Relaxed structures from a DFT study of these cases:
- a 3-atom Pd cluster on bare CoSi2(111), ending in a Si-Co-Si trilayer
- a 4-atom Pd cluster on bare CoSi2(111), ending in a Si-Co-Si trilayer
- a 5-atom Pd cluster on bare CoSi2(111), ending in a Si-Co-Si trilayer
- a 6-atom Pd cluster on bare CoSi2(111), ending in a Si-Co-Si trilayer

They can include metastable forms and reference structures, such as a clean host or a free molecule. Learned potentials proposed many of the starting structures, and made any amorphous part.

A slab (Co27Pd4Si54), relaxed in r2SCAN+rVV10 with the first 27 atoms held:
85
Lattice="11.2586 0 0 -5.6293 9.7502 0 0 0 26.1" pbc="T T F"
Si 0 0 2
Si 3.753 0 2
Si 7.506 0 2
Si -1.876 3.25 2
Si 1.876 3.25 2
Si 5.629 3.25 2
Si -3.753 6.5 2
Si 0 6.5 2
Si 3.753 6.5 2
Co 0 2.167 2.766
Co 3.753 2.167 2.766
Co 7.506 2.167 2.766
Co -1.876 5.417 2.766
Co 1.876 5.417 2.766
Co 5.629 5.417 2.766
Co -3.753 8.667 2.766
Co 0 8.667 2.766
Co 3.753 8.667 2.766
Si 1.876 1.083 3.532
Si 5.629 1.083 3.532
Si 9.382 1.083 3.532
Si 0 4.333 3.532
Si 3.753 4.333 3.532
Si 7.506 4.333 3.532
Si -1.876 7.584 3.532
Si 1.876 7.584 3.532
Si 5.629 7.584 3.532
Si -0.006 2.152 5.025
Si 3.753 2.17 5.039
Si 7.511 2.152 5.025
Si -1.876 5.407 5.017
Si 1.876 5.413 5.029
Si 5.63 5.413 5.029
Si -3.755 8.663 5.036
Si 0.002 8.664 5.036
Si 3.753 8.672 5.049
Co -0.003 4.317 5.815
Co 7.51 4.317 5.815
Co -1.876 7.572 5.846
Co 1.864 1.08 5.854
Co 5.641 1.08 5.854
Co 9.382 1.093 5.894
Co 3.753 4.349 5.859
Co 1.872 7.577 5.871
Co 5.633 7.577 5.871
Si 3.753 0.001 6.607
Si -0.006 6.485 6.649
Si 7.511 6.485 6.649
Si 1.888 3.247 6.653
Si 5.617 3.247 6.654
Si -1.876 3.255 6.679
Si 3.753 6.511 6.693
Si 1.882 9.746 6.683
Si 5.624 9.746 6.683
Si 0.021 4.29 8.031
Si 7.484 4.29 8.031
Si -1.877 7.584 8.117
Si 1.868 1.104 8.155
Si 5.637 1.104 8.154
Si 9.382 1.151 8.208
Si 3.752 4.338 8.157
Si 1.838 7.557 8.168
Si 5.667 7.556 8.168
Co -0.062 6.388 8.948
Co 7.567 6.388 8.948
Co -1.877 9.739 8.881
Co 1.86 3.27 8.965
Co 5.645 3.27 8.965
Co -1.877 3.385 9.031
Co 3.752 6.535 9.002
Co 1.877 9.733 8.977
Co 5.627 9.732 8.977
Si 3.752 2.157 9.554
Si -3.747 8.68 9.61
Si -0.007 8.68 9.61
Si 3.752 8.68 9.595
Si 0.016 2.089 9.697
Si 7.489 2.09 9.697
Si 1.982 5.443 9.711
Si 5.522 5.444 9.71
Si -1.877 5.745 10.274
Pd 0.037 4.352 10.601
Pd 7.468 4.352 10.601
Pd -3.44 7.143 11.365
Pd -0.313 7.142 11.366

A slab (Co27Pd4Si54), relaxed in RPBE with the first 27 atoms held:
85
Lattice="11.2586 0 0 -5.6293 9.7502 0 0 0 26.1" pbc="T T F"
Si 0 0 2
Si 3.753 0 2
Si 7.506 0 2
Si -1.876 3.25 2
Si 1.876 3.25 2
Si 5.629 3.25 2
Si -3.753 6.5 2
Si 0 6.5 2
Si 3.753 6.5 2
Co 0 2.167 2.766
Co 3.753 2.167 2.766
Co 7.506 2.167 2.766
Co -1.876 5.417 2.766
Co 1.876 5.417 2.766
Co 5.629 5.417 2.766
Co -3.753 8.667 2.766
Co 0 8.667 2.766
Co 3.753 8.667 2.766
Si 1.876 1.083 3.532
Si 5.629 1.083 3.532
Si 9.382 1.083 3.532
Si 0 4.333 3.532
Si 3.753 4.333 3.532
Si 7.506 4.333 3.532
Si -1.876 7.584 3.532
Si 1.876 7.584 3.532
Si 5.629 7.584 3.532
Si 5.626 5.392 5.049
Si 0.001 2.174 5.07
Si 3.776 2.164 5.053
Si 7.478 2.182 5.059
Si -1.874 5.415 5.071
Si 1.881 5.417 5.055
Si -3.746 8.662 5.07
Si -0.003 8.68 5.06
Si 3.752 8.663 5.058
Co 1.907 1.096 5.916
Co 9.35 1.095 5.893
Co 3.751 4.322 5.91
Co 7.497 4.345 5.941
Co 5.629 7.546 5.909
Co -1.865 7.586 5.944
Co 1.87 7.588 5.905
Co 5.627 1.081 5.97
Co 0.016 4.341 5.954
Si 5.622 9.749 6.65
Si 7.508 0.002 6.8
Si 1.879 3.249 6.806
Si -1.878 3.258 6.758
Si 5.636 3.251 6.812
Si -3.748 6.509 6.793
Si 0.002 6.5 6.811
Si 3.744 6.491 6.77
Si -1.874 9.748 6.829
Si 9.354 1.104 8.219
Si 3.752 4.342 8.193
Si 5.589 7.534 8.244
Si 1.884 7.577 8.179
Si 1.897 1.107 8.255
Si 5.644 1.073 8.325
Si 0.028 4.346 8.299
Si 7.509 4.347 8.285
Si -1.84 7.585 8.285
Co 5.61 9.738 8.889
Co -1.855 3.248 9.096
Co 3.686 6.465 9.143
Co -3.742 6.56 9.145
Co 1.916 3.249 9.191
Co 5.611 3.275 9.177
Co 0.043 6.54 9.195
Co -1.907 9.732 9.201
Co 1.93 9.704 9.188
Si 0.004 2.119 9.828
Si 7.524 2.171 9.792
Si -1.877 5.414 9.789
Si 3.774 2.082 9.932
Si 5.753 5.446 9.949
Si -3.817 8.719 9.902
Si -0.047 8.739 9.935
Si 3.904 8.793 10.05
Si 1.651 5.273 10.134
Pd 1.94 7.56 10.846
Pd 3.754 4.363 10.863
Pd 0.127 0.075 11.409
Pd 4.815 7.056 11.481

A slab (Co27Pd4Si54), relaxed in RPBE with the first 27 atoms held:
85
Lattice="11.2586 0 0 -5.6293 9.7502 0 0 0 26.1" pbc="T T F"
Si 0 0 2
Si 3.753 0 2
Si 7.506 0 2
Si -1.876 3.25 2
Si 1.876 3.25 2
Si 5.629 3.25 2
Si -3.753 6.5 2
Si 0 6.5 2
Si 3.753 6.5 2
Co 0 2.167 2.766
Co 3.753 2.167 2.766
Co 7.506 2.167 2.766
Co -1.876 5.417 2.766
Co 1.876 5.417 2.766
Co 5.629 5.417 2.766
Co -3.753 8.667 2.766
Co 0 8.667 2.766
Co 3.753 8.667 2.766
Si 1.876 1.083 3.532
Si 5.629 1.083 3.532
Si 9.382 1.083 3.532
Si 0 4.333 3.532
Si 3.753 4.333 3.532
Si 7.506 4.333 3.532
Si -1.876 7.584 3.532
Si 1.876 7.584 3.532
Si 5.629 7.584 3.532
Si 0.036 2.146 5.043
Si 3.717 2.146 5.043
Si -3.753 8.708 5.043
Si 7.506 2.169 5.064
Si 1.876 5.348 5.08
Si -1.878 5.416 5.064
Si 5.631 5.416 5.064
Si -0.06 8.701 5.081
Si 3.813 8.701 5.081
Co 1.876 7.583 5.794
Co 5.589 1.125 5.946
Co 9.422 1.125 5.946
Co -0.017 4.277 5.946
Co 3.769 4.277 5.946
Co 7.506 4.333 5.907
Co -1.933 7.597 5.945
Co 5.686 7.597 5.946
Co 1.876 1.083 5.97
Si 7.506 0.014 6.611
Si -0.012 6.493 6.61
Si 3.765 6.493 6.61
Si 0.008 0.005 6.833
Si 3.744 0.005 6.833
Si 1.876 3.24 6.833
Si 5.649 3.261 6.842
Si 9.362 3.261 6.842
Si 7.506 6.477 6.842
Si 1.876 7.583 8.096
Si 7.506 4.333 8.164
Si 1.876 1.083 8.33
Si 5.63 1.15 8.303
Si 9.382 1.151 8.303
Si -0.059 4.299 8.303
Si 3.812 4.3 8.303
Si -1.934 7.549 8.303
Si 5.688 7.549 8.303
Co 0.052 6.529 8.865
Co 3.701 6.53 8.865
Co 1.877 9.689 8.867
Co 1.876 3.288 9.179
Co -1.843 9.73 9.179
Co 5.596 9.73 9.179
Co 5.771 3.331 9.286
Co 9.24 3.332 9.286
Co 7.506 6.336 9.285
Si -0.072 2.208 9.874
Si 3.825 2.208 9.874
Si -3.753 8.583 9.874
Si 7.506 1.907 10.022
Si -1.652 5.546 10.022
Si 1.877 5.475 9.959
Si 5.405 5.546 10.021
Si 0.05 8.636 9.958
Si 3.703 8.637 9.961
Pd 0.283 6.662 11.418
Pd 3.47 6.662 11.419
Pd 1.876 9.418 11.42
Pd 1.877 7.577 13.371

A slab (Co27Pd5Si54), relaxed in r2SCAN+rVV10 with the first 27 atoms held:
86
Lattice="11.2586 0 0 -5.6293 9.7502 0 0 0 26.1" pbc="T T F"
Si 0 0 2
Si 3.753 0 2
Si 7.506 0 2
Si -1.876 3.25 2
Si 1.876 3.25 2
Si 5.629 3.25 2
Si -3.753 6.5 2
Si 0 6.5 2
Si 3.753 6.5 2
Co 0 2.167 2.766
Co 3.753 2.167 2.766
Co 7.506 2.167 2.766
Co -1.876 5.417 2.766
Co 1.876 5.417 2.766
Co 5.629 5.417 2.766
Co -3.753 8.667 2.766
Co 0 8.667 2.766
Co 3.753 8.667 2.766
Si 1.876 1.083 3.532
Si 5.629 1.083 3.532
Si 9.382 1.083 3.532
Si 0 4.333 3.532
Si 3.753 4.333 3.532
Si 7.506 4.333 3.532
Si -1.876 7.584 3.532
Si 1.876 7.584 3.532
Si 5.629 7.584 3.532
Si 0.004 2.169 5.03
Si 3.752 2.172 5.024
Si 7.503 2.165 5.039
Si -1.872 5.419 5.041
Si 1.885 5.419 5.022
Si 5.627 5.428 5.028
Si -3.763 8.657 5.038
Si 0.001 8.673 5.033
Si 3.772 8.672 5.028
Co 1.877 1.081 5.831
Co 3.757 4.337 5.836
Co 1.895 7.59 5.809
Co 5.614 1.087 5.865
Co 9.395 1.084 5.857
Co 0.016 4.332 5.86
Co 7.499 4.34 5.853
Co -1.877 7.585 5.867
Co 5.623 7.576 5.896
Si 7.506 0.014 6.639
Si -1.877 3.256 6.62
Si 0.013 6.506 6.634
Si 1.887 3.248 6.671
Si 5.633 3.249 6.674
Si -3.75 6.501 6.684
Si 3.749 6.494 6.687
Si -1.88 9.746 6.685
Si 5.627 9.743 6.688
Si 1.906 7.621 8.022
Si 1.86 1.089 8.064
Si 0.043 4.333 8.139
Si 3.753 4.335 8.062
Si 7.479 4.343 8.149
Si 5.618 1.085 8.155
Si 9.382 1.071 8.156
Si -1.86 7.592 8.162
Si 5.583 7.569 8.207
Co -1.873 3.28 8.897
Co 0.092 6.542 8.916
Co 1.869 9.736 8.944
Co 0.022 0.016 9.002
Co 3.709 0.007 9.006
Co 1.941 3.227 8.993
Co 5.611 3.273 8.997
Co -3.739 6.506 8.988
Co 3.651 6.458 9.042
Si 7.52 2.174 9.545
Si -1.88 5.42 9.619
Si -0.104 2.183 9.686
Si 5.688 5.465 9.695
Si -3.764 8.6 9.686
Si 3.806 8.727 9.684
Si -0.076 8.751 9.678
Si 3.962 2.039 9.863
Si 1.638 5.319 10.049
Pd 1.903 1.099 10.607
Pd 3.726 4.304 10.599
Pd 1.84 7.641 10.602
Pd -0.389 6.048 11.333
Pd 0.848 3.544 11.373

A slab (Co27Pd5Si54), relaxed in RPBE with the first 27 atoms held:
86
Lattice="11.2586 0 0 -5.6293 9.7502 0 0 0 26.1" pbc="T T F"
Si 0 0 2
Si 3.753 0 2
Si 7.506 0 2
Si -1.876 3.25 2
Si 1.876 3.25 2
Si 5.629 3.25 2
Si -3.753 6.5 2
Si 0 6.5 2
Si 3.753 6.5 2
Co 0 2.167 2.766
Co 3.753 2.167 2.766
Co 7.506 2.167 2.766
Co -1.876 5.417 2.766
Co 1.876 5.417 2.766
Co 5.629 5.417 2.766
Co -3.753 8.667 2.766
Co 0 8.667 2.766
Co 3.753 8.667 2.766
Si 1.876 1.083 3.532
Si 5.629 1.083 3.532
Si 9.382 1.083 3.532
Si 0 4.333 3.532
Si 3.753 4.333 3.532
Si 7.506 4.333 3.532
Si -1.876 7.584 3.532
Si 1.876 7.584 3.532
Si 5.629 7.584 3.532
Si 1.88 5.418 5.047
Si 0.002 2.166 5.058
Si 3.749 2.167 5.05
Si 7.503 2.161 5.066
Si -1.877 5.414 5.069
Si 5.63 5.429 5.054
Si -3.759 8.657 5.077
Si -0.005 8.671 5.059
Si 3.777 8.673 5.051
Co 1.879 1.088 5.92
Co 5.606 1.083 5.941
Co 9.398 1.079 5.928
Co 0.012 4.331 5.939
Co 3.756 4.335 5.899
Co 7.492 4.338 5.921
Co 1.894 7.595 5.865
Co -1.87 7.577 5.955
Co 5.622 7.577 5.983
Si 7.504 0.022 6.743
Si 9.377 3.254 6.746
Si 0.026 6.499 6.75
Si 5.629 3.244 6.78
Si 1.885 3.257 6.785
Si -3.75 6.498 6.808
Si 3.742 6.491 6.777
Si -5.623 9.747 6.814
Si -1.889 9.737 6.813
Si 1.912 7.638 8.111
Si 1.87 1.128 8.216
Si 3.762 4.331 8.164
Si 5.607 1.077 8.279
Si 9.379 1.066 8.269
Si 0.03 4.322 8.268
Si 7.468 4.325 8.256
Si 5.564 7.549 8.339
Si -1.834 7.558 8.299
Co 9.371 3.267 9.061
Co 0.181 6.516 9.094
Co 1.862 9.722 9.102
Co 0.028 0.009 9.169
Co 1.954 3.302 9.175
Co 5.585 3.27 9.156
Co 3.563 6.415 9.21
Co -3.741 6.486 9.154
Co -1.934 9.731 9.174
Si 7.509 2.167 9.745
Si -1.857 5.409 9.816
Si -0.1 2.192 9.894
Si 5.659 5.466 9.882
Si -3.774 8.571 9.909
Si -0.074 8.735 9.879
Si 3.801 8.712 9.86
Si 3.933 2.033 10.052
Si 1.605 5.315 10.467
Pd 1.897 1.065 10.872
Pd 3.744 4.298 10.908
Pd 1.856 7.685 10.915
Pd -0.458 6.119 11.601
Pd 0.778 3.494 11.699

A slab (Co27Pd6Si54), relaxed in r2SCAN+rVV10 with the first 27 atoms held:
87
Lattice="11.2586 0 0 -5.6293 9.7502 0 0 0 26.1" pbc="T T F"
Si 0 0 2
Si 3.753 0 2
Si 7.506 0 2
Si -1.876 3.25 2
Si 1.876 3.25 2
Si 5.629 3.25 2
Si -3.753 6.5 2
Si 0 6.5 2
Si 3.753 6.5 2
Co 0 2.167 2.766
Co 3.753 2.167 2.766
Co 7.506 2.167 2.766
Co -1.876 5.417 2.766
Co 1.876 5.417 2.766
Co 5.629 5.417 2.766
Co -3.753 8.667 2.766
Co 0 8.667 2.766
Co 3.753 8.667 2.766
Si 1.876 1.083 3.532
Si 5.629 1.083 3.532
Si 9.382 1.083 3.532
Si 0 4.333 3.532
Si 3.753 4.333 3.532
Si 7.506 4.333 3.532
Si -1.876 7.584 3.532
Si 1.876 7.584 3.532
Si 5.629 7.584 3.532
Si -0.002 2.194 5.046
Si 3.739 2.163 5.045
Si 7.506 2.166 5.03
Si -1.861 5.412 5.028
Si 1.844 5.421 5.03
Si 5.624 5.431 5.041
Si -0.003 8.642 5.024
Si -3.763 8.67 5.042
Si 3.741 8.67 5.031
Co 5.632 1.049 5.838
Co 9.381 1.094 5.832
Co 7.527 4.341 5.831
Co 3.717 4.354 5.835
Co -1.882 7.571 5.818
Co 1.87 7.577 5.845
Co 1.861 1.089 5.874
Co -0.006 4.354 5.912
Co 5.609 7.6 5.876
Si 5.62 3.254 6.504
Si 7.48 6.501 6.637
Si -1.887 9.747 6.63
Si 11.252 0.008 6.694
Si -1.881 3.264 6.686
Si 1.867 3.254 6.681
Si -0.008 6.519 6.696
Si 3.747 6.509 6.679
Si 1.881 9.746 6.659
Si -1.926 7.555 8.033
Si 5.655 1.014 8.118
Si 9.355 1.109 8.057
Si 3.721 4.378 8.123
Si 7.514 4.363 8.124
Si 1.869 7.593 8.073
Si 1.871 1.077 8.173
Si -0.029 4.384 8.223
Si 5.608 7.588 8.171
Co 5.608 3.223 8.7
Co -1.875 9.673 8.916
Co 11.215 0.047 9.013
Co 1.888 3.246 8.998
Co 9.341 3.233 9.022
Co 3.728 6.505 9.022
Co 7.489 6.508 8.953
Co 1.929 9.722 8.98
Co -0.032 6.62 9.055
Si 3.786 2.222 9.646
Si 5.619 5.323 9.624
Si -3.863 8.695 9.641
Si 0.038 2.233 9.674
Si -1.92 5.362 9.679
Si 1.855 5.365 9.685
Si 7.366 2.302 9.782
Si 3.997 8.53 9.925
Si -0.042 8.97 10.081
Pd 9.364 1.06 10.58
Pd -1.949 7.62 10.612
Pd 1.879 7.646 10.599
Pd 5.504 3.217 11.177
Pd 4.019 0.633 11.365
Pd 6.802 0.685 11.452

A slab (Co27Pd6Si54), relaxed in r2SCAN+rVV10 with the first 27 atoms held:
87
Lattice="11.2586 0 0 -5.6293 9.7502 0 0 0 26.1" pbc="T T F"
Si 0 0 2
Si 3.753 0 2
Si 7.506 0 2
Si -1.876 3.25 2
Si 1.876 3.25 2
Si 5.629 3.25 2
Si -3.753 6.5 2
Si 0 6.5 2
Si 3.753 6.5 2
Co 0 2.167 2.766
Co 3.753 2.167 2.766
Co 7.506 2.167 2.766
Co -1.876 5.417 2.766
Co 1.876 5.417 2.766
Co 5.629 5.417 2.766
Co -3.753 8.667 2.766
Co 0 8.667 2.766
Co 3.753 8.667 2.766
Si 1.876 1.083 3.532
Si 5.629 1.083 3.532
Si 9.382 1.083 3.532
Si 0 4.333 3.532
Si 3.753 4.333 3.532
Si 7.506 4.333 3.532
Si -1.876 7.584 3.532
Si 1.876 7.584 3.532
Si 5.629 7.584 3.532
Si 0.005 2.187 5.042
Si 3.748 2.159 5.036
Si 7.512 2.162 5.026
Si -1.855 5.412 5.022
Si 1.852 5.419 5.027
Si 5.632 5.425 5.035
Si 0.001 8.639 5.019
Si -3.756 8.664 5.036
Si 3.748 8.666 5.029
Co 5.639 1.045 5.84
Co 9.386 1.09 5.84
Co 3.726 4.346 5.834
Co 7.536 4.337 5.837
Co -1.874 7.567 5.825
Co 1.874 1.086 5.871
Co -0.001 4.347 5.915
Co 1.875 7.577 5.85
Co 5.618 7.594 5.875
Si 5.63 3.248 6.526
Si -1.876 9.738 6.645
Si 0.006 0.005 6.702
Si 1.876 3.249 6.695
Si -1.874 3.257 6.709
Si 0.001 6.513 6.712
Si 3.756 6.5 6.684
Si 7.492 6.495 6.654
Si 1.887 9.744 6.678
Si -1.911 7.547 8.049
Si 5.656 1.017 8.121
Si 9.375 1.089 8.072
Si 3.736 4.365 8.121
Si 7.525 4.356 8.131
Si 1.891 7.59 8.086
Si 1.883 1.074 8.171
Si -0.014 4.374 8.228
Si 5.621 7.585 8.176
Co 5.626 3.216 8.722
Co -1.868 9.671 8.933
Co -0.02 0.044 9.013
Co 1.9 3.238 9.008
Co 9.352 3.225 9.037
Co 3.74 6.49 9.014
Co 7.495 6.504 8.968
Co 1.924 9.724 8.999
Co -0.018 6.601 9.056
Si 5.624 5.317 9.644
Si 0.058 2.22 9.695
Si 3.796 2.217 9.659
Si 1.88 5.345 9.707
Si -1.914 5.352 9.698
Si -3.852 8.69 9.668
Si 7.379 2.296 9.814
Si 3.934 8.566 9.819
Si -0.031 8.967 10.094
Pd 9.381 1.069 10.597
Pd -1.93 7.612 10.617
Pd 1.873 7.621 10.608
Pd 5.508 3.211 11.194
Pd 4.02 0.624 11.376
Pd 6.813 0.676 11.475

A slab (Co27Pd6Si54), relaxed in r2SCAN+rVV10 with the first 27 atoms held:
87
Lattice="11.2586 0 0 -5.6293 9.7502 0 0 0 26.1" pbc="T T F"
Si 0 0 2
Si 3.753 0 2
Si 7.506 0 2
Si -1.876 3.25 2
Si 1.876 3.25 2
Si 5.629 3.25 2
Si -3.753 6.5 2
Si 0 6.5 2
Si 3.753 6.5 2
Co 0 2.167 2.766
Co 3.753 2.167 2.766
Co 7.506 2.167 2.766
Co -1.876 5.417 2.766
Co 1.876 5.417 2.766
Co 5.629 5.417 2.766
Co -3.753 8.667 2.766
Co 0 8.667 2.766
Co 3.753 8.667 2.766
Si 1.876 1.083 3.532
Si 5.629 1.083 3.532
Si 9.382 1.083 3.532
Si 0 4.333 3.532
Si 3.753 4.333 3.532
Si 7.506 4.333 3.532
Si -1.876 7.584 3.532
Si 1.876 7.584 3.532
Si 5.629 7.584 3.532
Si -0.008 2.171 5.032
Si 3.754 2.166 5.026
Si 7.51 2.166 5.029
Si -1.877 5.417 5.033
Si 1.869 5.421 5.032
Si 5.622 5.414 5.032
Si -3.755 8.674 5.032
Si 0.003 8.663 5.029
Si 3.753 8.666 5.039
Co 1.873 1.097 5.84
Co 5.637 1.079 5.827
Co 3.74 4.329 5.84
Co 9.38 1.088 5.863
Co -0.002 4.335 5.872
Co 7.504 4.334 5.856
Co -1.878 7.585 5.856
Co 1.871 7.583 5.863
Co 5.638 7.578 5.862
Si 3.753 0.004 6.647
Si 5.626 3.248 6.646
Si 9.379 3.247 6.669
Si 1.866 3.256 6.685
Si -3.751 6.499 6.656
Si 0.001 6.504 6.669
Si 3.755 6.507 6.66
Si 1.886 9.745 6.668
Si 5.625 9.745 6.66
Si 1.881 1.094 8.075
Si 5.621 1.088 8.05
Si 3.746 4.323 8.075
Si 7.495 4.322 8.133
Si -1.873 7.598 8.133
Si 9.384 1.067 8.16
Si 0.009 4.328 8.166
Si 1.891 7.589 8.16
Si 5.629 7.583 8.161
Co 3.763 0.038 8.95
Co 5.601 3.222 8.95
Co 0.032 0.002 8.961
Co 7.478 0.016 8.979
Co 1.868 3.255 9.025
Co 9.372 3.255 8.976
Co -3.731 6.487 8.966
Co -0.01 6.506 8.976
Co 3.767 6.471 8.961
Si -1.861 5.408 9.559
Si 3.756 8.665 9.569
Si -0.094 2.189 9.683
Si 3.718 2.187 9.709
Si 1.809 5.486 9.683
Si 5.709 5.487 9.73
Si -3.774 8.562 9.73
Si 7.62 2.2 9.759
Si 0.028 8.551 9.759
Pd 1.78 1.045 10.639
Pd 5.709 1.038 10.604
Pd 3.737 4.435 10.639
Pd 6.447 3.747 11.264
Pd -1.897 8.794 11.264
Pd 3.8 2.139 12.011

A slab (Co27Pd6Si54), relaxed in r2SCAN+rVV10 with the first 27 atoms held:
87
Lattice="11.2586 0 0 -5.6293 9.7502 0 0 0 26.1" pbc="T T F"
Si 0 0 2
Si 3.753 0 2
Si 7.506 0 2
Si -1.876 3.25 2
Si 1.876 3.25 2
Si 5.629 3.25 2
Si -3.753 6.5 2
Si 0 6.5 2
Si 3.753 6.5 2
Co 0 2.167 2.766
Co 3.753 2.167 2.766
Co 7.506 2.167 2.766
Co -1.876 5.417 2.766
Co 1.876 5.417 2.766
Co 5.629 5.417 2.766
Co -3.753 8.667 2.766
Co 0 8.667 2.766
Co 3.753 8.667 2.766
Si 1.876 1.083 3.532
Si 5.629 1.083 3.532
Si 9.382 1.083 3.532
Si 0 4.333 3.532
Si 3.753 4.333 3.532
Si 7.506 4.333 3.532
Si -1.876 7.584 3.532
Si 1.876 7.584 3.532
Si 5.629 7.584 3.532
Si -0.023 2.18 5.019
Si 3.75 2.176 5.036
Si 7.523 2.188 5.028
Si -1.891 5.401 5.024
Si 1.878 5.421 5.036
Si 5.646 5.404 5.043
Si -3.758 8.665 5.027
Si 0.008 8.659 5.036
Si 3.756 8.671 5.03
Co 1.842 1.096 5.839
Co 5.657 1.101 5.831
Co 9.38 1.087 5.848
Co -0.013 4.341 5.823
Co -1.885 7.555 5.835
Co 5.638 7.578 5.838
Co 3.76 4.334 5.87
Co 7.52 4.327 5.912
Co 1.894 7.586 5.873
Si 3.754 0.001 6.518
Si 1.87 3.257 6.642
Si -1.863 3.243 6.708
Si 5.632 3.251 6.688
Si -3.745 6.494 6.705
Si 0.006 6.515 6.651
Si 3.759 6.493 6.698
Si 1.878 9.748 6.679
Si 5.624 9.747 6.672
Si -0.012 4.385 8.045
Si 1.812 1.097 8.118
Si 5.67 1.083 8.117
Si 9.382 1.066 8.082
Si -1.863 7.555 8.129
Si 5.64 7.593 8.07
Si 3.743 4.331 8.169
Si 7.552 4.326 8.225
Si 1.885 7.59 8.173
Co 3.732 0.019 8.713
Co 1.803 3.284 8.929
Co 7.506 0.016 9.008
Co 5.611 3.236 9.002
Co -3.757 6.54 9.033
Co 0.011 6.508 8.967
Co 3.804 6.494 9.009
Co 5.586 9.727 8.993
Co -1.778 3.217 9.053
Si -0.08 8.723 9.64
Si 3.774 2.106 9.65
Si 7.447 2.201 9.702
Si 5.649 5.339 9.693
Si -1.912 5.481 9.694
Si 1.95 5.493 9.665
Si 3.592 8.568 9.796
Si -3.578 8.717 9.806
Si 0.289 2.038 10.11
Pd 9.42 1.072 10.606
Pd 0.054 4.366 10.612
Pd 5.622 7.585 10.596
Pd 3.783 0.128 11.186
Pd 2.287 2.704 11.376
Pd 0.939 0.251 11.479

A slab (Co27Pd6Si54), relaxed in RPBE with the first 27 atoms held:
87
Lattice="11.2586 0 0 -5.6293 9.7502 0 0 0 26.1" pbc="T T F"
Si 0 0 2
Si 3.753 0 2
Si 7.506 0 2
Si -1.876 3.25 2
Si 1.876 3.25 2
Si 5.629 3.25 2
Si -3.753 6.5 2
Si 0 6.5 2
Si 3.753 6.5 2
Co 0 2.167 2.766
Co 3.753 2.167 2.766
Co 7.506 2.167 2.766
Co -1.876 5.417 2.766
Co 1.876 5.417 2.766
Co 5.629 5.417 2.766
Co -3.753 8.667 2.766
Co 0 8.667 2.766
Co 3.753 8.667 2.766
Si 1.876 1.083 3.532
Si 5.629 1.083 3.532
Si 9.382 1.083 3.532
Si 0 4.333 3.532
Si 3.753 4.333 3.532
Si 7.506 4.333 3.532
Si -1.876 7.584 3.532
Si 1.876 7.584 3.532
Si 5.629 7.584 3.532
Si -1.853 5.411 5.045
Si -0.001 8.639 5.047
Si 0.006 2.188 5.073
Si 3.75 2.162 5.071
Si 7.509 2.166 5.059
Si 1.849 5.418 5.053
Si 5.633 5.428 5.066
Si -3.758 8.668 5.065
Si 3.748 8.669 5.057
Co 5.639 1.042 5.923
Co 1.875 1.086 5.948
Co 9.384 1.09 5.912
Co 7.54 4.341 5.907
Co 3.724 4.351 5.904
Co -1.879 7.566 5.89
Co 1.876 7.58 5.921
Co -0.004 4.348 5.997
Co 5.616 7.601 5.95
Si 5.631 3.249 6.637
Si 0.003 0.013 6.818
Si 1.876 3.248 6.809
Si -1.875 3.252 6.822
Si 0 6.519 6.814
Si 3.754 6.505 6.795
Si 7.485 6.499 6.762
Si -1.876 9.736 6.76
Si 1.888 9.742 6.791
Si 9.361 1.083 8.195
Si 3.742 4.37 8.231
Si 7.529 4.362 8.241
Si -1.916 7.543 8.155
Si 1.888 7.589 8.205
Si 5.659 1.01 8.26
Si 1.897 1.069 8.292
Si 5.617 7.597 8.291
Si -0.016 4.385 8.352
Co 5.635 3.219 8.867
Co 7.495 6.51 9.129
Co -1.853 9.644 9.098
Co -0.025 0.061 9.175
Co 1.909 3.241 9.165
Co 9.344 3.213 9.201
Co 3.735 6.499 9.176
Co -0.025 6.639 9.218
Co 1.925 9.706 9.172
Si 5.624 5.329 9.822
Si 0.067 2.242 9.899
Si 3.807 2.211 9.852
Si -1.91 5.352 9.877
Si 1.864 5.353 9.888
Si -3.857 8.693 9.862
Si 7.365 2.287 10.042
Si 3.942 8.567 10.036
Si -0.037 8.991 10.366
Pd 9.406 1.082 10.862
Pd -1.951 7.59 10.89
Pd 1.881 7.607 10.882
Pd 5.495 3.28 11.413
Pd 3.953 0.643 11.63
Pd 6.811 0.696 11.779
